WSnO5 [I4mm, No. 107], at 10 gigapascals
functional: HSE06@PBE
calculated lowest direct band-gap energy E_dir: 4.156 eV

NbTaLi2O6 [R3, No. 146]
functional: PW91
calculated lowest direct band-gap energy E_dir: 3.571 eV